{"compound": "andalusite (Al2SiO5)", "system": "Ge-for-Si substitution, 1 of 4 replaced", "method": "MS2", "remark": "doubtful: it includes the strain energy of another functional's geometry", "substitution energy [eV]": 3.23}
{"compound": "CaCu2O3", "space_group": "Pmmn", "system": "Mg-for-Cu substitution, 1 of 16 replaced", "method": "HSE06", "remark": "doubtful: it includes the strain energy of another functional's geometry", "substitution energy [eV]": -3.69}
{"compound": "full-Heusler MnCo2Sn", "system": "Pd-for-Mn substitution, 1 of 8 replaced", "method": "MACE-MPA-0 (machine-learned potential)", "substitution energy [eV]": 0.54}
{"compound": "AcCN2F", "space_group": "P2_1/m", "system": "Sb-for-C substitution, 1 of 6 replaced", "method": "SCAN+rVV10", "remark": "doubtful: it includes the strain energy of another functional's geometry", "substitution energy [eV]": 4.99}